formula  symmetry  theory  result
Cl₆LiPbTl  P3̄1c  r2SCAN+rVV10  mean Bader charge (Li) 0.91 e; mean Bader charge (Tl) 1.41 e; mean Bader charge (Pb) 1.38 e; mean Bader charge (Cl) -0.62 e
YbCdP2O7  P-1  r2SCAN  mean Bader charge (Yb) 1.79 e; mean Bader charge (Cd) 1.38 e; mean Bader charge (P) 3.86 e; mean Bader charge (O) -1.56 e
NiRhCu6  Amm2  r2SCAN  mean Bader charge (Ni) -0.01 e; mean Bader charge (Rh) -0.40 e; mean Bader charge (Cu) 0.07 e
Au₃MgSc₂  P3̄m1  r2SCAN  mean Bader charge (Sc) 1.66 e; mean Bader charge (Mg) 1.59 e; mean Bader charge (Au) -1.64 e
K2Fe(SO4)F3  Pbcn  r2SCAN+U  mean Bader charge (K) 0.91 e; mean Bader charge (Fe) 2.10 e; mean Bader charge (S) 4.07 e; mean Bader charge (O) -1.42 e; mean Bader charge (F) -0.77 e
Sb₄TaV  Cm  r2SCAN  mean Bader charge (Ta) 0.96 e; mean Bader charge (V) 0.91 e; mean Bader charge (Sb) -0.47 e
C₁₄H₁₄Cl₂N₂OZn  P1̄  r2SCAN+rVV10  mean Bader charge (N) -1.36 e; mean Bader charge (H) 0.08 e; mean Bader charge (Zn) 1.19 e; mean Bader charge (C) 0.21 e; mean Bader charge (O) -1.17 e; mean Bader charge (Cl) -0.68 e
Ba₃CdO₉Te₂  P3̄m1  r2SCAN  mean Bader charge (Ba) 1.62 e; mean Bader charge (Cd) 1.37 e; mean Bader charge (Te) 2.78 e; mean Bader charge (O) -1.31 e
Au₂Br₆V  C2/c  r2SCAN+U+rVV10  mean Bader charge (Au) 0.24 e; mean Bader charge (V) 1.68 e; mean Bader charge (Br) -0.36 e
C6H18CoHgN4Sb2Se5  P-1  r2SCAN+rVV10  mean Bader charge (N) -1.14 e; mean Bader charge (H) 0.16 e; mean Bader charge (Hg) 0.38 e; mean Bader charge (Co) 1.13 e; mean Bader charge (Sb) 0.94 e; mean Bader charge (C) 0.32 e
MgSc₃Zr₄  P1̄  r2SCAN  mean Bader charge (Sc) 0.83 e; mean Bader charge (Mg) 0.76 e; mean Bader charge (Zr) -0.81 e
CuK₂NbS₄  Fddd  r2SCAN+rVV10  mean Bader charge (K) 0.84 e; mean Bader charge (Cu) 0.46 e; mean Bader charge (Nb) 1.82 e; mean Bader charge (S) -0.99 e
O₂TbTeY  P2₁/m  r2SCAN  mean Bader charge (Tb) 2.08 e; mean Bader charge (Y) 2.13 e; mean Bader charge (O) -1.42 e; mean Bader charge (Te) -1.36 e
AuGaNi  Cmcm  r2SCAN  mean Bader charge (Ni) -0.19 e; mean Bader charge (Au) -0.29 e; mean Bader charge (Ga) 0.48 e
Ca₂CoO₆Ti  P2₁/c  r2SCAN+U  mean Bader charge (Ca) 1.60 e; mean Bader charge (Co) 1.72 e; mean Bader charge (Ti) 2.35 e; mean Bader charge (O) -1.21 e
AlPtY  Pnma  r2SCAN  mean Bader charge (Y) 1.71 e; mean Bader charge (Pt) -3.19 e; mean Bader charge (Al) 1.48 e